Calculated properties

According to DFT (r2SCAN), BaIn4Pt4 [P4_2/nmc] has a states at Fermi level with spin-orbit coupling of 0.48 per eV per atom.

At the r2SCAN+U shifted to the HSE06 gap level, IrNiO6Sb [P4_2nm] shows a computed onset above band gap of 0.09 eV, an onset of direct absorption at 10 per μm of 2.00 eV, a direct absorption at 589 nm of 20 per μm and an efficiency of an ideal solar cell 0.5 μm thick by direct absorption of 25.9 %.

According to DFT (r2SCAN), MgPdSi2Sr [I-4m2] has an absorption of a small sphere in water (400 to 700 nm) of 17 μm²/μm³ and an absorption of a small sphere in water (700 to 1350 nm) of 11 μm²/μm³.

At the r2SCAN+rVV10 level, C12H12Br2CdN2 [C2/c] shows an electron density of states mass of 9.2 m_e, an effective density of conduction states at 300 K of 7e+20 per cm³, a distance to the next conduction band of 0.03 eV, a hole mass of 10 m_e, a hole density of states mass of 13 m_e and an effective density of valence states at 300 K of 1.2e+21 per cm³.

At the r2SCAN+rVV10 level, cubic CsSrCl3 [Pm-3m] shows a field gradient Vzz (Cs) of 0.00 ×10²¹ V/m², a field gradient Vzz (Sr) of 0.00 ×10²¹ V/m², a field gradient Vzz (Cl) of 1.11 ×10²¹ V/m², a field gradient's asymmetry (Cl) of 0.00, a quadrupole coupling size (Cl) of 2.19 MHz and a highest NQR line (Cl) of 1.10 MHz.

According to DFT (r2SCAN), AcAlSiZn2 [Imm2] has a nearest neighbours (Zn–Si) of 2.50 Å, a nearest neighbours (Zn–Zn) of 2.56 Å, a nearest neighbours (Zn–Al) of 2.57 Å and a nearest neighbours (Ac–Si) of 3.31 Å.

According to r2SCAN+rVV10, I-Cu2Se4W has a hole mass (in the ab plane) of 0.81 m_e and a hole mass (along c) of 2.5 m_e.

At the DFT (r2SCAN) level, Y2ScIn9 [P4/mmm] shows a mean Bader charge (Y) of 1.46 e, a mean Bader charge (Sc) of 1.38 e and a mean Bader charge (In) of -0.48 e.

According to DFT (r2SCAN), MgMoO6Sr2 [C2/m] has a mean Bader basin volume (Sr) of 15.8 Å³, a mean Bader basin volume (Mg) of 4.4 Å³, a mean Bader basin volume (Mo) of 8.2 Å³ and a mean Bader basin volume (O) of 13.2 Å³.

At the DFT (r2SCAN) level, rock salt AgBr shows an electrons per atom (filled shells, Ag 4d) of 9.9, a band centre from the valence band top (filled shells, Ag 4d) of -2.51 eV, an electrons per atom (filled shells, Br 4p) of 5.5 and a band centre from the valence band top (filled shells, Br 4p) of -2.96 eV.

At the r2SCAN+rVV10 level, AgCl4Rb2Tl [Cmcm] shows a nearest neighbours (Ag–Cl) of 2.59 Å, a nearest neighbours (Rb–Cl) of 3.10 Å and a nearest neighbours (Tl–Cl) of 3.25 Å.

According to DFT (r2SCAN), CaLa4Mg2 [R-3m] has an absorption of a small sphere in water (400 to 700 nm) of 20 μm²/μm³ and an absorption of a small sphere in water (700 to 1350 nm) of 4.6 μm²/μm³.

According to DFT (r2SCAN), CuMnPt2 [P4/mmm] has a computed band gap with spin-orbit coupling of 0.00 eV.

According to r2SCAN+rVV10, C6H8O4Zn [P2/c] has an elastic constant (C44) of 4.4 GPa, an elastic constant (C55) of 11.1 GPa, an elastic constant (C66) of 19.7 GPa, an elastic constant (C15) of -6.6 GPa, an elastic constant (C25) of -2.1 GPa and an elastic constant (C35) of -3.9 GPa.

According to r2SCAN+U, Co2Mn3Fe(PO4)6 [P1] has a field gradient Vzz (Fe) of 2.18 ×10²¹ V/m² and a field gradient's asymmetry (Fe) of 0.79.

According to DFT (r2SCAN), Au6CaSr2 [P6/mmm] has a nearest neighbours (Au–Au) of 2.72 Å, a nearest neighbours (Ca–Au) of 3.31 Å and a nearest neighbours (Sr–Au) of 3.33 Å.